DFT results

| compound | symmetry | case | measured | functional | remark | calculated energy gap [eV] |
|---|---|---|---|---|---|---|
| ordered Zr0.75Hf0.25N | Pmm2, #25 | - | - | hybrid DFT (HSE06) | - | 0.00 |
| V5Ru | Cmmm | +1.5% biaxial strain in the (100) plane, other dimensions held | - | hybrid DFT (HSE06) | - | 0.00 |
| Ga2AlP2As | Cm, #8 | under uniaxial strain of +0.8% in the [100] direction | - | hybrid DFT (HSE06) | - | 2.07 |
| Ca2PdAu | Amm2 | - | - | DFT (r2SCAN) | - | 0.00 |
| CGe2Si5 | I-42m, #121 | - | - | PBEsol+D3(BJ) | doubtful: the gap is so narrow that the bands may be crossed or inverted | 0.07 |
| MgGeAsP | I212121 | - | - | HSEsol | - | 1.89 |
| NiAs-type BaO | P63/mmc, #194 | - | BaO (cubic, Fm-3m): band gap = 3.8 eV (300 K) | hybrid DFT (HSE06) | - | 3.84 |
| AlGa3TiO8 | Cm, #8 | under an applied pressure of 15 GPa | - | DD-PBE0+SOC | - | 5.32 |